DFT results

Calculations on germanium disulphide (space group P42/nmc) with DD-r2SCANH with spin-orbit coupling yield an excess of the least direct gap over the band gap by DD-r2SCANH of 0.22 eV.
With DD-r2SCANH with spin-orbit coupling, we obtain for Pb3ScAl3O6(PO4)2 (space group P321) an excess of the least direct gap over the band gap by DD-r2SCANH of 0.18 eV.
Calculations on PaLaBa2O6 (space group Fm-3m) with DD-r2SCANH with spin-orbit coupling yield an excess of the least direct gap over the band gap by DD-r2SCANH of 0.00 eV.
With DD-r2SCANH, we obtain for Li2TiO3 (space group Immm) an excess of the least direct gap over the band gap by DD-r2SCANH of 0.26 eV.
Calculations on Na2H2S3O10F2 (space group P21212) with DD-r2SCANH yield an excess of the least direct gap over the band gap by DD-r2SCANH of 0.25 eV.
Calculations on potassium isocyanate (space group Ima2) with DD-r2SCANH yield an excess of the least direct gap over the band gap by DD-r2SCANH of 0.12 eV.
Calculations on TiMgLi2O4 (space group P4122) with DD-r2SCANH yield an excess of the least direct gap over the band gap by DD-r2SCANH of 0.04 eV.
Calculations on TaRb2OF5 (space group I4) with DD-r2SCANH with spin-orbit coupling yield an excess of the least direct gap over the band gap by DD-r2SCANH of 0.00 eV.
Calculations on NaCuC2 (space group P4/mmm) with DD-r2SCANH with spin-orbit coupling yield an excess of the least direct gap over the band gap by DD-r2SCANH of 0.14 eV.
Calculations on Au3SBr (space group Pmma) with DD-r2SCANH with spin-orbit coupling yield an excess of the least direct gap over the band gap by DD-r2SCANH of 0.38 eV.
Calculations on Zr2HfO6 (space group P42/nmc) with DD-r2SCANH with spin-orbit coupling yield an excess of the least direct gap over the band gap by DD-r2SCANH of 0.00 eV.
Calculations on LuSbO4 (space group C2/c) with DD-r2SCANH with spin-orbit coupling yield an excess of the least direct gap over the band gap by DD-r2SCANH of 0.09 eV.
With DD-r2SCANH with spin-orbit coupling, we obtain for MgSnF6 (space group R-3) an excess of the least direct gap over the band gap by DD-r2SCANH of 0.03 eV.
With DD-r2SCANH with spin-orbit coupling, we obtain for TaScSr2O6 (space group P21/c) an excess of the least direct gap over the band gap by DD-r2SCANH of 0.03 eV.
With DD-r2SCANH with spin-orbit coupling, we obtain for ThIF3 (space group P-6m2) an excess of the least direct gap over the band gap by DD-r2SCANH of 0.20 eV.
With DD-r2SCANH with spin-orbit coupling, we obtain for ThNa2F6 (space group P321) an excess of the least direct gap over the band gap by DD-r2SCANH of 0.13 eV.
Calculations on MgLiP (space group P-43m) with DD-r2SCANH yield an excess of the least direct gap over the band gap by DD-r2SCANH of 0.00 eV.
Calculations on GaPb2SbO6 (space group Fm-3m) with DD-r2SCANH with spin-orbit coupling yield an excess of the least direct gap over the band gap by DD-r2SCANH of 0.36 eV.
With DD-r2SCANH with spin-orbit coupling, we obtain for LuMoO4(OH) (space group P-1) an excess of the least direct gap over the band gap by DD-r2SCANH of 0.10 eV.
With DD-r2SCANH, we obtain for MgLiCl3 (space group R-3) an excess of the least direct gap over the band gap by DD-r2SCANH of 0.00 eV.
With DD-r2SCANH with spin-orbit coupling, we obtain for CuYBaSe3 (space group Cmcm) an excess of the least direct gap over the band gap by DD-r2SCANH of 0.28 eV.
Calculations on boron orthophosphate (space group Cc) with DD-r2SCANH yield an excess of the least direct gap over the band gap by DD-r2SCANH of 0.05 eV.
Calculations on dimagnesium silicate (space group Pmma) with DD-r2SCANH yield an excess of the least direct gap over the band gap by DD-r2SCANH of 0.00 eV.
With DD-r2SCANH with spin-orbit coupling, we obtain for elpasolite LaNaCs2F6 an excess of the least direct gap over the band gap by DD-r2SCANH of 0.23 eV.
With DD-r2SCANH with spin-orbit coupling, we obtain for RbAuF4 (space group I4/mcm) an excess of the least direct gap over the band gap by DD-r2SCANH of 0.00 eV.
With DD-r2SCANH with spin-orbit coupling, we obtain for BeSn(BO3)2 (space group R-3) an excess of the least direct gap over the band gap by DD-r2SCANH of 0.00 eV.
With DD-r2SCANH with spin-orbit coupling, we obtain for GaBaF5 (space group P212121) an excess of the least direct gap over the band gap by DD-r2SCANH of 0.00 eV.
Calculations on PbLu2O4 (space group Pnma) with DD-r2SCANH with spin-orbit coupling yield an excess of the least direct gap over the band gap by DD-r2SCANH of 0.05 eV.
Calculations on defect chalcopyrite zinc indium telluride with DD-r2SCANH with spin-orbit coupling yield an excess of the least direct gap over the band gap by DD-r2SCANH of 0.00 eV.
Calculations on double perovskite caesium silver indium bromide (space group Fm-3m) with DD-r2SCANH with spin-orbit coupling yield an excess of the least direct gap over the band gap by DD-r2SCANH of 0.00 eV.
With DD-r2SCANH, we obtain for Be3P4O13 (space group P1) an excess of the least direct gap over the band gap by DD-r2SCANH of 0.00 eV.
Calculations on sulvanite VCu3S4 with DD-r2SCANH with spin-orbit coupling yield an excess of the least direct gap over the band gap by DD-r2SCANH of 0.38 eV.